DFT (PBEsol) predicts that PbHgSrBa (#216) has a polycrystalline shear modulus in the Voigt-Reuss-Hill approximation of 18.79 GPa, a polycrystalline Young's modulus (Hill) of 46.86 GPa, a C11 of 51.71 GPa, a C12 of 20.44 GPa, a C44 of 21.24 GPa and a νH of 0.247.
MACE-MPA-0 (machine-learned potential) gives Na4SeO5 (#79) a polycrystalline shear modulus in the Voigt-Reuss-Hill approximation of 21.86 GPa, a polycrystalline Young's modulus (Hill) of 54.56 GPa, a C11 of 50.21 GPa, a C12 of 27.52 GPa, a C13 of 29.95 GPa and a C33 of 49.70 GPa.
PET-OMat-S (machine-learned potential) predicts that HfZr3P4 (P3m1) has a polycrystalline shear modulus in the Voigt-Reuss-Hill approximation of 79.75 GPa, a polycrystalline Young's modulus (Hill) of 200.4 GPa, a ΔE vs. P-3m1 order of -0.708 meV atom⁻¹, a νH of 0.256, a longitudinal acoustic velocity (polycrystalline average) of 6.145 km s⁻¹ and a transverse sound velocity vt of the polycrystalline aggregate of 3.517 km s⁻¹.
PET-OMAD-S (machine-learned potential) gives IrCuAl (Imma) a polycrystalline shear modulus in the Voigt-Reuss-Hill approximation of 76.20 GPa, a polycrystalline Young's modulus (Hill) of 202.9 GPa, a νH of 0.331, a longitudinal acoustic velocity (polycrystalline average) of 4.979 km s⁻¹, a transverse sound velocity vt of the polycrystalline aggregate of 2.502 km s⁻¹ and a Debye temperature from elastic constants of 356.6 K.